First-principles data

* tetragonal P₄SnTl₂Zn in I4̄2m, No. 121: PBEsol formation energy from the elements 0.02 eV atom⁻¹
* tetragonal ordered CsNa₀.₂₅Li₀.₇₅Se in I4̄2m, No. 121: r²SCAN formation energy from the elements -1.36 eV atom⁻¹
* CaLaPd in I4mm: WC (remark: doubtful: it includes the strain energy of another functional's geometry) formation energy from the elements -0.44 eV atom⁻¹
* cubic GeHf in Fm3̄m, No. 225: PET-OMAD-S (machine-learned potential) formation energy from the elements -0.68 eV atom⁻¹
* monoclinic Ga₅InSe₆ in Cm, No. 8: r2SCAN+D3(BJ) formation energy from the elements -0.66 eV atom⁻¹
* tetragonal Mo₂NbRu in P4/mmm, No. 123: PET-OMAD-S (machine-learned potential) formation energy from the elements 0.05 eV atom⁻¹
* monoclinic AuBa₂In₃ in Cm, No. 8: PBEsol+D3(BJ) (remark: doubtful: it includes the strain energy of another functional's geometry) formation energy from the elements -0.54 eV atom⁻¹
* orthorhombic ordered Hf₀.₅Ti₀.₅Ta₃Si₂ in Amm2, No. 38: mBEEF formation energy from the elements -0.54 eV atom⁻¹
* trigonal IrKS₂ in P3̄m1, No. 164: PBEsol formation energy from the elements -0.77 eV atom⁻¹
* orthorhombic K₂PtS₂ in Cmc2₁, No. 36: PBEsol formation energy from the elements -0.96 eV atom⁻¹
* orthorhombic SSeSnSr in Pmm2, No. 25: PET-MAD-S 1.6 (machine-learned potential) formation energy from the elements -1.43 eV atom⁻¹
* trigonal Cl₆InMgRb in P312, No. 149: AM05 (remark: doubtful: it includes the strain energy of another functional's geometry) formation energy from the elements -1.56 eV atom⁻¹
* trigonal Al₆PdY₂ in P3̄m1, No. 164: OFR2 formation energy from the elements -0.57 eV atom⁻¹
* orthorhombic As₄La₃Y in Cmmm, No. 65: r²SCAN formation energy from the elements -1.83 eV atom⁻¹
* Cd5ZnSe2S2Te2 in Cm: MS1 (remark: doubtful: it includes the strain energy of another functional's geometry) formation energy from the elements -0.56 eV atom⁻¹
* rhombohedral Al₂N in R3̄m, No. 166: rVV10 formation energy from the elements -0.56 eV atom⁻¹
* orthorhombic AlAsCdO in Pca2₁, No. 29: r2SCAN+rVV10 formation energy from the elements -1.10 eV atom⁻¹
* orthorhombic CdCu₂S₂Se₂Zr in Fmm2, No. 42: WC (remark: doubtful: it includes the strain energy of another functional's geometry) formation energy from the elements -0.66 eV atom⁻¹
* MgHg3S4 in P-4m2: PET-MAD-S 1.6 (machine-learned potential) formation energy from the elements -0.58 eV atom⁻¹
* hexagonal N₃Ta₂Zr in P6̄2c, No. 190: r2SCAN-L formation energy from the elements -1.43 eV atom⁻¹
* SrInO6I in P312: r²SCAN formation energy from the elements -1.55 eV atom⁻¹
* orthorhombic ordered Sr₀.₅Ca₀.₅Rh₂Sn₂ in Cmmm, No. 65: r2SCAN+rVV10 formation energy from the elements -0.66 eV atom⁻¹
* tetragonal Ag₅PdSn₂ in I4/mmm, No. 139: optB88-vdW (remark: doubtful: it includes the strain energy of another functional's geometry) formation energy from the elements -0.03 eV atom⁻¹
* rhombohedral ordered Cd₀.₇₅Hg₀.₂₅SbAs in R3m, No. 160: rSCAN (remark: doubtful: it includes the strain energy of another functional's geometry) formation energy from the elements 0.11 eV atom⁻¹
* tetragonal K₂SnSrTe₄ in I4̄2m, No. 121: r²SCAN formation energy from the elements -1.12 eV atom⁻¹
* 6R-I₂Pb: LDA formation energy from the elements -0.95 eV atom⁻¹ [measured: I2Pb (CdI2 type, P-3m1): formation enthalpy = -41.85 kcal/mol (298 K)]
* orthorhombic O₂Sn in Pmn2₁, No. 31: r²SCAN formation energy from the elements -1.69 eV atom⁻¹ [measured: O2Sn (P42/mnm): formation enthalpy = -579 kJ/mol (298 K)]
* tetragonal ordered K₁.₅Na₀.₅Te in P4̄m2, No. 115: optB88-vdW formation energy from the elements -1.12 eV atom⁻¹
* tetragonal AuMg₃Pt₂ in P4/mmm, No. 123: HSE06 formation energy from the elements -0.84 eV atom⁻¹
* Zr2AgGa in P4/mmm: r2SCAN+SOC formation energy from the elements -0.33 eV atom⁻¹
* Ti4IrPt in P4/mmm: PBEsol formation energy from the elements -0.72 eV atom⁻¹
* trigonal AlSi₂Sr in P3̄m1, No. 164: MS2 (remark: doubtful: it includes the strain energy of another functional's geometry) formation energy from the elements -0.31 eV atom⁻¹